Computed values

Calculations on an Al atom (bonded to 3 Cl, and to O of the surface) of intact adsorbed AlCl3 on bare monoclinic ZrO2(-111) (coverage 0.75 per nm²) with HSE06 ΔSCF on r2SCAN+rVV10 geometries (remark: not checked against measurements; at best metastable, as a reacted form is lower) yield a core-level Al 2p3/2 binding-energy shift (relative to Al bonded to 3 Cl in gaseous AlCl3) of -2.93 eV.

With DFT-PBEsol, we obtain for site-exchange disorder in orthorhombic Al$_{2}$Ti (Cmmm) (long-range order parameter S = 0.74 (S = 1 fully ordered, S = 0 fully random), ferromagnetic starting moments) (remark: relaxed without spin) a rough share of the projected density of states at the Fermi level (on Ti) of 90 % and a rough share of the projected density of states at the Fermi level (on Al) of 10 %.

With DFT (r2SCAN), we obtain for a pair made of lanthanum at the hafnium position and sulfur at the oxygen position in baddeleyite-type HfO$_{2}$ (net charge +1, at the O lattice position having 3 Hf atoms 2.04 to 2.14 Å away) (remark: such values missed their lab check, which had only other elements; the frozen core may make Hf's shifts 10 to 20% too large) an initial-state Hf 4f binding-energy shift from the perfect crystal (one atom 2.6 Å from the defect's centre, the lower in value of 2 sorts there) of 0.21 eV, an initial-state Hf 4f binding-energy shift from the perfect crystal (one atom 2.6 Å from the defect's centre, the higher in value of 2 sorts there) of 0.38 eV, an initial-state Hf 4f binding-energy shift from the perfect crystal (one atom 3.9 Å from the defect's centre) of 0.37 eV and an initial-state Hf 4f binding-energy shift from the perfect crystal (one atom 4.3 Å from the defect's centre) of 0.39 eV.

With binary-encounter-Bethe (BEB) theory on G0W0 levels//ωB97X-D3(BJ), we obtain for gaseous InH2 (name: indium dihydride) (remark: this method missed its lab check) a peak total electron-impact ionization cross section of 5.73 Å².

Calculations on the band of the symmetric Si-C stretch of CH3 bonded to Ru and Si (one mode per cell) at the reacting site after the step SiHMe3 → SiMe3* + H* on bare Ru(0001) (1.0 nm² cell) with DFT-PBEsol (remark: such values missed their lab check in r2SCAN+rVV10; the product may have lower forms) yield a harmonic wavenumber of 559 cm-1.

Calculations on interstitial Cu in orthorhombic Sb2Se3 (Pnma) with r2SCAN+rVV10 with HSE06 band edges (remark: a lower state may be missing; a charge may not be stable) yield a highest stable charge of 3 e.

With optB86b-vdW on r2SCAN geometries, we obtain for Li migration by the vacancy mechanism in Ta2C (P-3m1) (on Ta's site, paired with a vacancy of Ta) (remark: the same calculation in r2SCAN missed its lab check) an activation energy of diffusion at a fixed vacancy concentration of 2.46 eV.

With hybrid DFT (HSE06), we obtain for a pair made of carbon at the silicon position and germanium at the silicon position in beta-Si$_{3}$N$_{4}$ (P6$_{3}$/m) (overall spin moment 0 μB when the defect charge is -2, 1 μB when it is -3, metastable arrangement when it is -2) (remark: one charge is never the lowest (negative U)) a mass-weighted displacement ΔQ between the charge states (-2/-3) of 5.42 amu^½ Å and a largest displacement of an atom between the charge states (-2/-3) of 0.91 Å.

With DFT (r2SCAN), we obtain for C on O's site next to interstitial H in α-Al2O3 (R-3c) (net spin 1 μB at charge +2 and 0 μB at charge +1, in a metastable form at charge +2) (remark: one charge is never the lowest (negative U); this method missed its lab check) a transition level above valence band (+2/+1) of 1.14 eV and a transition level below conduction band (+2/+1) of 6.01 eV.

With r2SCAN molecular dynamics, we obtain for the recoil ejection of O from the surface of α-cristobalite SiO$_{2}$(101) surface carrying 4.9 OCH$_{3}$ per nm² (momentum imparted along the outward normal to O lying 3.31 Å below the uppermost atom and held to the surface by 2 O-Si bonds, 1.63 nm² surface cell at 0 K) (remark: not checked against measurements; from the kinematics of one elastic head-on hit from behind, so not a sputtering threshold) a minimum He ion energy to give the threshold recoil of 18.3 eV, a minimum Ne ion energy to give the threshold recoil of 11.9 eV, a minimum Ar ion energy to give the threshold recoil of 14.3 eV, a minimum Kr ion energy to give the threshold recoil of 21.7 eV, a minimum Xe ion energy to give the threshold recoil of 30.2 eV and a minimum electron energy to give the threshold recoil of 79.2 keV.

With detailed balance with unit sticking on RPBE//rev-vdW-DF2, we obtain for IrF$_{3}$/Ir(100) (remark: the same calculation in rev-vdW-DF2 missed its lab check on binding energies) a log10 of the desorption rate constant in s⁻¹ (200 °C) of -16.4, a log10 of the desorption rate constant in s⁻¹ (300 °C) of -10.4 and a log10 of the desorption rate constant in s⁻¹ (400 °C) of -6.2.

Calculations on PbSnSeTe in SnS-type monolayer form, Sn and Te up, Pb and Se down (initialized with a polar distortion and relaxed) with r2SCAN+rVV10 (remark: not checked against measurements) yield a valence band maximum relative to the vacuum above (at 0.83 of the way from Γ to X) of -4.335 eV and a conduction band minimum relative to the vacuum above (at 0.11 of the way from X to S) of -3.493 eV.

Calculations on the band of the rock of CH3 bonded to Si (mixed with the antisymmetric Si-C stretch of CH3 bonded to Si; the lower in wavenumber of 2 such; 2 modes per cell) at the reacting site after the step SiMe3(NMe2) → SiMe3* + NMe2* on bare hexagonal La$_{2}$O$_{3}$(0001) (A$_{cell}$ = 1.2 nm²) with DFT-PBEsol (remark: such values missed their lab check in r2SCAN+rVV10; the product may have lower forms) yield a harmonic wavenumber (intensity-weighted mean) of 729 cm-1.

With r2SCAN+rVV10 on r2SCAN geometries, we obtain for an excess Ir atom in non-crystalline Nb$_{2}$O$_{5}$ (energetically preferred site of each cell, arithmetic mean over cells) (remark: not checked against measurements; a learned potential made the glass; a charge between them is left out, as it didn't stay on the guest) a transition level above valence band (+1/-1) of 2.73 eV.

With r2SCAN with a full core hole, we obtain for an O atom (neighbours Ga at 1.86 Å (which has 4 O), Ga at 1.88 Å (4 O), Zn at 1.95 Å (4 O); 2.94 Å from the defect) at an O vacancy (charge +2; the missing O was bonded to 2 Ga and 1 Zn; nearest metals Ga at 2.3 Å, Ga at 2.5 Å, Ga at 2.6 Å, Zn at 3.1 Å and Ga at 3.4 Å) in a-Ga-Zn-O (cation ratio Ga:Zn = 2:1) (remark: such values missed their lab check; a learned potential made the glass) a shift of the onset of the O K-edge absorption (relative to the same atom without the defect) of -0.03 eV and a shift of the centroid of the O K-edge absorption (relative to the same atom without the defect) of 0.20 eV.

Calculations on PtF$_{6}$/Pt(111) with r2SCAN+rVV10//rev-vdW-DF2 (remark: the same calculation in rev-vdW-DF2 missed its lab check) yield an adsorption energy (negative if bound) of -4.02 eV and a formation energy (against Pt(s), HF(g) and H2(g)) of 4.76 eV.

With DD-PBE0 on HSE06 geometries, we obtain for a pair made of tin at the germanium position and a silicon vacancy in zinc-blende SiGe (an ordered alloy, charge 0, spin 1, about C3v symmetry, nucleus: Ge with 4 Si at 2.40 to 2.44 Å, 4.04 Å from the atom with the most spin, mean of 3 alike) (remark: the ground state is unsure; probably depends on the cell's size; the isotropic part lacks core polarization) an isotropic ⁷³Ge hyperfine coupling a of -2.16 MHz and an axial ⁷³Ge hyperfine coupling b (A∥ = a + 2b) of -0.61 MHz.

Calculations on the reaction CH3* + H* → CH4(g) (recombinative desorption) at the two atoms of one dimer (Ge-CH3 and Ge-H) on otherwise chlorine-covered germanium (001)-(2×1) surface (lateral cell area of 2.56 nm²) with r2SCAN+rVV10 (remark: not checked against measurements) yield a reaction energy (to the separated products) of 1.16 eV, a reaction energy (to the adsorbed products, before desorption) of 0.90 eV and a desorption energy of the gaseous product of 0.25 eV.

Calculations on one impact of a neutral 5 eV O atom on clean (111) surface of copper (at normal incidence, lateral offsets 0.71 Å and 1.90 Å from two Cu atoms at the top, surface at 0 K) with r2SCAN molecular dynamics (remark: the total energy wasn't well conserved; one trajectory, not a mean) yield a kinetic energy of the atoms that stay (at the run's end, after 277 fs) of 3.26 eV, a gain in potential energy (at the run's end, after 277 fs) of 0.34 eV and an energy carried off by the damping that stands for the surrounding solid (at the run's end, after 277 fs) of 1.02 eV.

With DFT (r2SCAN), we obtain for an In atom (bonded to 5 O; to 6 O without the defect; 3.09 Å from the defect) at interstitial H (charge -1; as a hydroxyl; nearest metals Zn at 2.4 Å, Ga at 2.5 Å, Zn at 2.6 Å, Ga at 2.6 Å and In at 3.1 Å) in amorphous 1:4:1 indium-gallium-zinc oxide (remark: such values missed their lab check, which had only other elements; a learned potential made the glass; metals trap two of the electrons, and in HSE06 such forms are almost never as stable as charge +1; includes a lasting rearrangement of the glass) a quadrupole coupling C_Q of ¹¹⁵In of 115 MHz and a field-gradient asymmetry η of 0.81.

With DFT (r2SCAN), we obtain for an excess In atom in non-crystalline In$_{2}$O$_{3}$ (in charge state +3, mean value across supercells) (remark: a learned potential made the glass) a Bader charge of In (at the transition state of migration) of 1.84 e, a net spin moment (at the transition state of migration) of 0.0 μB, a distance from In to its nearest atom (at the transition state of migration) of 2.00 Å and a strain energy of the glass (at the transition state of migration) of 4.25 eV.

With HSE06 on r2SCAN geometries, we obtain for an extra Sb atom in amorphous sp²-bonded BN (mean over cells' lowest sites) (remark: not checked against measurements; the glass is a bond-switching model) a transition level above valence band (+3/+2) of 0.25 eV.

Calculations on a Zn atom (bonded to 3 O; to 4 O without the defect; 1.99 Å from the defect) at an O vacancy (charge 0; the missing O was bonded to 1 In and 3 Zn; nearest metals In at 1.9 Å, Zn at 2.0 Å, Zn at 2.3 Å, Zn at 2.4 Å and In at 2.9 Å) in a-In-Zn-O (cation ratio In:Zn = 1:1) with DFT (r2SCAN) (remark: not checked against measurements; a learned potential made the glass; it may ionize in a larger cell; with the core hole its sign may differ) yield an initial-state Zn 1s binding-energy shift (relative to its element's mean in the defect-free film) of 0.56 eV and an initial-state Zn 1s binding-energy shift (relative to the same atom without the defect) of 0.68 eV.

With DFT (r2SCAN), we obtain for a Zn atom (bonded to 4 O; 3.32 Å from the defect) at an O vacancy holding one H (charge +1; as H on metal; the missing O was bonded to 2 Ga and 1 Zn; nearest metals Ga at 1.9 Å, Ga at 2.0 Å, Zn at 2.6 Å, Zn at 3.0 Å and Zn at 3.4 Å) in amorphous Ga-Zn oxide (Ga:Zn = 1:5) (remark: such values missed their lab check; a learned potential made the glass) a quadrupole coupling C_Q of ⁶⁷Zn of 25.3 MHz and a field-gradient asymmetry η of 0.81.